| Compound | Symmetry | Case | Functional | Remark | Result |
|---|---|---|---|---|---|
| V8AlGe2 | C2/m | - | MACE-MPA-0 (machine-learned potential) | - | mean atomic volume 13.6 Å^3/atom |
| K2P3 | Fddd | neutral V_K (8-fold site), supercell size: 40 atoms | r2SCAN | - | calculated maximum gap around the Fermi energy 1.206 eV; calculated E_gap (HOMO-LUMO) 0.000 eV |
| MnPt4Co3Ni | Imm2 | - | HSE06 | doubtful: it includes the strain energy of another functional's geometry | ΔH_mix relative to MnPt4Ni4 (I4/mmm) and MnPt4Co4 (I4/mmm) 6.202 meV per atom |
| Pt2CuZn | R-3m | - | v2-sregTM | - | density of electronic states g(E) within roughly 0.2 eV on either side of the Fermi level 0.475 states/eV per atom; mean carrier speed at the Fermi energy 7.054 10⁵ m/s |
| LaAl | Cmcm | Cd_Al (4-fold site), x_Cd = 25% | LDA | - | density of electronic states g(E) within roughly 0.4 eV on either side of the Fermi level 0.757 states/eV per atom |
| Y3SeS2 | P-3m1 | - | HSE06 | - | density of electronic states g(E) within roughly 0.4 eV on either side of the Fermi level 0.419 states/eV per atom |
| NiSe5SF2 | P1 | - | rev-vdW-DF2 | - | calculated density 4.607 g/cm^3; average distance from each atom to its closest neighbor 2.119 Å; lattice parameter b 7.004 Å; unit-cell parameter c 7.267 Å; mean nearest-neighbour (NN) distance of sulfur for a coordination number of 2 2.246 Å; mean nearest-neighbour (NN) distance of selenium for a coordination number of 2 2.367 Å |
| Cs2VF4 | I4/mmm | - | HSE06 | not the ground state | total magnetic moment per atom 0.43 μB per atom |
| BeCu2I4 | I-42m | (101) slab, slab thickness = 21.0 Å | HSE06 | - | calculated electronic band gap 3.82 eV |
| hexagonal Ti3Sn | - | - | HSEsol | - | density of electronic states g(E) within roughly 0.4 eV on either side of the Fermi level 0.793 states/eV per atom |
| Zr3RhPd2Al3 | P-62m | - | PBEsol | - | density of electronic states g(E) within roughly 0.2 eV on either side of the Fermi level 0.654 states/eV per atom; Voigt–Reuss–Hill shear modulus 34.22 GPa; VRH Young's modulus 95.37 GPa; elastic stiffness coefficient c11 213.2 GPa; elastic stiffness coefficient c12 103.0 GPa; elastic stiffness coefficient c13 146.5 GPa |
| Ga9TeSe5S3 | P31m | middle pair | SCAN | doubtful: it includes the strain energy of another functional's geometry | pair interaction energy (negative = attractive) -0.004 eV |